optB88-vdW//rev-vdW-DF2 predicts that the elementary step MoF₆* → MoF₅* + F* on H-covered Mo(110) with 10.7 preadsorbed H atoms per nm² (slab area 1.12 × 10⁻¹⁴ cm² per cell) (remark: the same calculation in rev-vdW-DF2 missed its lab check on clean surfaces' barriers; the barrier may be too low, as DFT didn't follow the whole path; no saddle was found on the path) has an apparent barrier along the proposed path, referenced to the gas-phase reactant of -2.32 eV.
r²SCAN on HSE06 geometries predicts that a vacancy of Ge in rutile GeO2 (P42/mnm) (charge -3, spin 1/2, about C1 symmetry, nucleus: O with 3 Ge at 1.87 to 1.91 Å, 2.65 Å from the atom with the most spin) (remark: in a test radical the isotropic part was over 25% off the all-electron value) has a ¹⁷O isotropic hyperfine coupling constant of -3.74 MHz and a ¹⁷O dipolar hyperfine coupling T (A∥ = a_iso + 2T) of -4.75 MHz.
transition-state theory on rev-vdW-DF2//r²SCAN+rVV10 gives the reaction [C4H10O3P]* + Mo(CO)6 → [C4H10O3P]Mo(CO)5* + CO at a full inhibitor layer of butylphosphonic acid (bound by BuPO3H2 + OH* → PC4H10O3* + H2O; 3.4 per nm²), less one molecule per cell, on OH-terminated amorphous SiO₂ (4.1 OH nm⁻²) (10 Pa gas pressure, 1.45 nm² cell) (remark: not checked against measurements; an unconfirmed saddle; one patch of a glass that a learned potential made; the slab has a lower form; with estimated vibrations) a kB T² d ln k/dT for the reaction from the adsorbed state at 250 °C of 1.27 eV, a log10 of the first-order rate constant for reaction of the adsorbed species, in s⁻¹, at 250 °C of 0.1, a log10 of the backward rate constant (s⁻¹) at 250 °C of 7.1 and a log10 of the reaction probability per impingement at T = 250 °C of -10.0.
harmonic transition-state theory on RPBE//rev-vdW-DF2 gives the surface reaction Al(N(CH₃)₂)3Br(ads) → Al(N(CH₃)₂)3(ads) + Br(ads) on aluminum-terminated γ-TiAl(110) a log10(kf/s⁻¹) at 200 °C of 6.7, a log10(kf/s⁻¹) at 300 °C of 8.0, a log10(kf/s⁻¹) at 400 °C of 8.8 and a log10(k_rev/s⁻¹) at 300 °C, per site at unit coverages of 4.7.
r²SCAN on HSE06 geometries predicts that N replacing O (N_O) in ZnGaInO₄ (P2/m) (Ga and Zn ordered in rows, charge +1, spin 1, on the O site with 2 Ga and 2 Zn at a mean 1.99 Å, about Cs symmetry, nucleus: Zn with 3 O at 1.95 to 1.97 Å and 1 N at 2.04 Å, 2.04 Å from the atom with the most spin, mean of 2 alike) (remark: this charge is never the stable one; the isotropic part lacks core polarization) has an a_iso(⁶⁷Zn) of -20.0 MHz and a ⁶⁷Zn dipolar hyperfine coupling T (A∥ = a_iso + 2T) of 3.95 MHz.
ωB97M-V//ωB97X-D3(BJ) predicts that the gas-phase dissociation PH2(NEt2) → PH(NEt2) + H (remark: not checked against measurements) has a bond cleavage energy at 0 K of 3.11 eV.
DFT-PBEsol predicts that silver as a solute on the (111) face of Ni (Fm3̄m) (Ag adatom attached to the close-packed B-type step (triangular microfacet) of unreconstructed vicinal (332), terrace width 11.3 Å, one Ag per 7.3 Å of step) has a height h above the ideal (unrelaxed) step edge of 0.14 Å, a Δx from the unrelaxed step edge (+x towards the lower terrace) of 2.22 Å and a d_min(Ag-Ni) of 2.58 Å.
LAK + Boltzmann transport with a constant mean free path predicts that chalcopyrite CuTlSe₂ (structure optimized with r2SCAN) (remark: the same calculation in r2SCAN missed its lab check; its Fermi surface is small, so slight doping could change this greatly; it has a gap, or nearly one, in some functional, so may be no metal) has an apparent carrier conc. n_Hall at 295 K (from magnitude of avg. RH) of 0.00382 ×10²² cm⁻³ and a Hall mobility at 295 K divided by the mean free path in nm of 7.29 cm²/Vs.
r²SCAN+rVV10 predicts that a top Mg atom (originally bonded to 5 Cl) carrying 1 CF3COO (the surface has 1 Cl fewer) on MgCl2(10-14) (1.56 nm² cell) has a Bader charge of the Mg atom of 1.75 e, a sum of the Bader charges of the ligands of -0.95 e, an outward shift of the Mg atom of 0.05 Å, a minimum bond length of the Mg atom to the surface of 2.37 Å and a no. of Mg-surface bonds left of 4.
DFT-HSE06 gives polar orthorhombic (Pca21) Hf0.5Zr0.5O2 with Pb on 6.25% of the cation sites and compensating vacancies on 3.12% of the O sites (stress-free, one quasi-random Hf15Zr15Pb2O62 cell, single domain, axis 1 the long one and 3 along the polarization as counted from fluorite) (remark: not checked against measurements) a C44 of 87 GPa, a C55 of 76 GPa and a C66 of 104 GPa.
HSE06 on r²SCAN geometries predicts that an In atom (neighbours O at 2.02, 2.11, 2.13, 2.16 and 2.22 Å; nearest metal In at 3.12 Å; 2.3 Å from the defect) at an O vacancy (charge +1; the missing O was bonded to 3 In and 1 Ga; nearest metals Ga at 1.8 Å, In at 2.3 Å, In at 2.6 Å, In at 2.7 Å and Ga at 3.6 Å) in a-InGaO (In:Ga = 1:1) (remark: not checked against measurements; a learned potential made the glass; this method's Ga and In couplings were 30 to 70% too small in two measured radicals; the isotropic part lacks core polarization; this form is never the stable one in HSE06) has an isotropic ¹¹⁵In HFCC of 235 MHz, a smallest-magnitude eigenvalue of the In-115 hyperfine matrix of 218 MHz, a ¹¹⁵In hyperfine coupling tensor principal component (intermediate in magnitude) of 220 MHz and a principal ¹¹⁵In hyperfine coupling constant of greatest magnitude of 267 MHz.
r²SCAN-D4//ωB97X-D3(BJ) gives the gas-phase ion-pair formation e⁻ + CoCl2Br → CoClBr⁺ + Cl⁻ + e⁻ (remark: not checked against measurements) an Eth (thermochemical, 0 K) of 8.73 eV.
PBEsol on rescaled r²SCAN geometries (VASP) gives substitutional Tl on the In site at the (111) intrinsic stacking fault in InSb (F4̄3m) (charge state 0) (remark: not checked against measurements) a ΔE_seg (site adjacent to the fault plane, nearest position, negative = segregation favored) of 0.004 eV and a segregation energy at the lowest-energy site near the fault (negative = bound) of -0.003 eV.
RPBE//rev-vdW-DF2 predicts that the dissociation step *Al(CH₃)₂Cl → *Al(CH₃)Cl + *CH₃ on the (110) facet of CoAl terminated by both Al and Co (remark: it probably has a faster way to split) has an intrinsic activation energy of the surface step, from the adsorbed reactant of 0.33 eV and an ETS relative to the gas-phase reactant of -0.20 eV.
transition-state theory on ωB97M(2)//PBE0-D3(BJ) with Lindemann falloff predicts that the gas-phase reaction cyclo[CHCHCHCHCHCHCHCH] → cyclo[CCHCHCCHCHCHCH] + H2 (remark: the same calculation in ωB97M-V missed its lab check on main-group rates) has a log₁₀ of the unimolecular rate constant k_uni (s⁻¹) at 300 °C in 100 Pa of N₂ of -29.8.
LAK ΔSCF on r²SCAN geometries gives a Hf atom (bonded to 7 O at 2.06 to 2.27 Å; 5.5 Å into the amorphous HfO2 from the electrode's outer plane) in a stack of amorphous HfO₂ MIM capacitor with Pt(111) electrodes (remark: atoms' shifts narrowly missed their lab check; one small model of the interface; the stack has a lower, rebuilt form; the oxide's binding energies are probably too high) a Hf 4f BE shift vs. HfF₄(g) (solid from EF, gas from E_vac) of -9.34 eV.
r²SCAN+rVV10 on rev-vdW-DF2 geometries gives an ordered monolayer of the thiol C18H38S (R-SH → RS* + H*, R = octadecyl, H* on a surface anion) on bare (101̄0) surface of AlN (3.24 molecules/nm², 1 per cell) (remark: this kind of calculation missed its lab check; such changes were mostly too negative) a work function shift relative to the uncoated surface, from the vacuum potential step in the absence of band bending of -0.89 eV.
rev-vdW-DF2//r²SCAN+rVV10 gives the reaction HfCl4 → HfCl3* + Cl* at a full inhibitor layer of trimethoxy(phenyl)silane (bound by SiPh(OMe)3 + H* → SiC8H11O2* + CH4O; 2.5 per nm²) on OH-terminated amorphous HfO₂ (6.7 OH nm⁻²) (1.19 nm² of surface per supercell) (remark: not checked against measurements; one patch of a glass that a learned potential made) a ΔEr for forming the adsorbed products from the non-interacting reactants of 0.80 eV.
ωB97X-D3(BJ) predicts that the gas-phase reaction MoO2Cl2 + C6H5OH → MoO(OC6H5)(OH)Cl2 (second reactant: a molecular model of a phenolic hydroxyl; surface modeled: an oxidised carbon mask, or a resist) has an entropy of activation at 298 K with respect to the free reactants (singlet channel, 1 bar standard state) of -179.1 J/(mol K) and a zero-point energy of the singlet transition state relative to the separated reactants of -8.4 kJ/mol.
DFT (LDA) gives perovskite AgNbO3 (stress-free, space group P21/c, pseudocubic axes a ≤ b ≤ c, single domain at 0 K and fixed strain) (remark: the same calculation in r2SCAN+rVV10 missed its lab check) a static dielectric constant along a of 81.1, a static permittivity in the b direction of 81.1 and a static dielectric constant along c of 41.9.
rev-vdW-DF2//r²SCAN+rVV10 gives the reaction H2S(g) → S(surface) + H2(g) on clean NiAl(110) surface after uptake of 4.3 S atoms/nm² (periodic surface cell, 0.92 nm² in area) (remark: r2SCAN+rVV10 missed its lab check) an integral reaction energy at this coverage, averaged from zero coverage of -1.64 eV.
r²SCAN+rVV10 predicts that the band of the Ga-Cl stretch of Cl bonded to Ga (mixed with the motion of the slab's own bonds; 3 modes per cell) on GaN(0001), with three Cl for every four top Ga atoms (1.0 nm² cell) (remark: not checked against measurements; the slab has an unscreened polarization field; less sure, as it couples to atoms that were held) has an IR intensity per cell from the dynamic dipole normal to the surface of 45 km/mol.
r²SCAN+rVV10//rev-vdW-DF2 gives CH₂CHCH₂(ads) → CH₂CCH₂(ads) + H(ads) on Ni-terminated δ-Ni₂Si(100) (axes b < a < c) (remark: the same calculation in rev-vdW-DF2 missed its lab check) an intrinsic activation energy of the surface step, from the adsorbed reactant of 1.16 eV.
transition-state theory on rev-vdW-DF2//r²SCAN+rVV10 gives the reaction Hf(NMe2)4 → C8H23HfN4* + H* (by C-H scission; Hf(NMe2)4 = tetrakis(dimethylamido)hafnium) at a full inhibitor layer of 2,2,6,6-tetramethyl-3,5-heptanedione (enol) (bound by Hthd → C11H19O2* + ½ H2; 1.3 per nm²), less one molecule per cell, on bare W(110) slab (10 Pa gas pressure, 1.48 nm² cell) (remark: not checked against measurements; with estimated vibrations) a log10 of the net rate per site in s⁻¹ at 150 °C, ignoring competing reactions of 4.1, a log10 of the net rate per site in s⁻¹ at 250 °C, ignoring competing reactions of 4.1 and a log10 of the net rate per site in s⁻¹ at 350 °C, ignoring competing reactions of 4.0.